MACE-MPA-0 (machine-learned potential) run on RuIn3 (P42/mnm, tetragonal), +3.6% biaxial strain in the (001) plane, other dimensions held finished: strain energy per atom = 35.70 meV/atom, half-trace of the in-plane stress tensor (compression negative) = 6.431 GPa
DFT (PBEsol) run on Co11Pd3 (P3m1, trigonal), +2.4% biaxial strain in the (0001) plane, other dimensions held (remark: doubtful) finished: strain energy per atom = 20.79 meV/atom
DFT (PBEsol) run on Fe3PtNi8 (Pmmm, orthorhombic), +3% biaxial strain in the (100) plane, other dimensions held (remark: doubtful) finished: strain energy per atom = 27.74 meV/atom
PET-MAD-S 1.6 (machine-learned potential) run on ordered Cd0.5Hg0.5Se (P3m1, trigonal), -4.5% biaxial strain in the (11-20) plane, other dimensions held finished: strain energy per atom = 42.18 meV/atom, half-trace of the in-plane stress tensor (compression negative) = -5.341 GPa
GFN1-xTB (tight binding) run on ordered W0.875Mo0.125 (P-4m2, tetragonal), -1.6% uniaxial strain along [001] finished: strain energy per atom = 8.119 meV/atom, tension-positive uniaxial stress = -9.432 GPa
DFT (PBE) run on Al2InN3 (P-3m1, trigonal), -1% biaxial strain in the (0001) plane finished: strain energy per atom = 3.564 meV/atom, half-trace of the in-plane stress tensor (compression negative) = -5.632 GPa
DFT (PBE) run on SnGeSb2Te5 (Cm), +1% uniaxial strain along [001] finished: strain energy per atom = 0.245 meV/atom, tension-positive uniaxial stress = 0.337 GPa
GFN1-xTB (tight binding) run on rutile titanium dioxide (P42/mnm, tetragonal), +2% uniaxial strain along [001] finished: strain energy per atom = 2.727 meV/atom, tension-positive uniaxial stress = 4.583 GPa
DFT (r2SCAN) run on Ga5AlSb6 (P3m1, trigonal), +0.75% biaxial strain in the (11-20) plane finished: strain energy per atom = 1.052 meV/atom, half-trace of the in-plane stress tensor (compression negative) = 0.839 GPa
GFN1-xTB (tight binding) run on Sn2Si (Imma, orthorhombic), +1% uniaxial strain along [010], other dimensions held finished: strain energy per atom = 0.879 meV/atom, tension-positive uniaxial stress = 0.988 GPa
GFN1-xTB (tight binding) run on Sn2Ge3Si3 (Cm), +1.6% uniaxial strain along [001] finished: strain energy per atom = 1.555 meV/atom, tension-positive uniaxial stress = 1.244 GPa
PET-OMat-S (machine-learned potential) run on MnNiZn2Te4 (Pmm2, orthorhombic), -2% biaxial strain in the (001) plane finished: strain energy per atom = 2.561 meV/atom, half-trace of the in-plane stress tensor (compression negative) = -0.744 GPa
WC run on zinc-blende ZnSe (F-43m, cubic), -1% biaxial strain in the (111) plane finished: strain energy per atom = 2.486 meV/atom
DFT-LDA run on CuZn3O4 (C2/m, monoclinic), -1.5% biaxial strain in the (001) plane, other dimensions held (remark: doubtful) finished: strain energy per atom = 6.449 meV/atom
rigid-ion Morse (force field) run on MgZn5O6 (P31m, trigonal), +1% biaxial strain in the (10-10) plane finished: strain energy per atom = 1.140 meV/atom, half-trace of the in-plane stress tensor (compression negative) = 1.600 GPa
PET-OMat-S (machine-learned potential) run on ordered W0.5Mo0.5Se2, two-dimensional crystal, +2% biaxial strain in its plane finished: strain energy per atom = 9.958 meV/atom, average in-plane stress σ2D (+ tensile, − compressive) = 2.436 N/m